Computed values

[HSE] SrEuTiO4 [I4mm, #107]: calculated minimum direct energy gap = 0.78 eV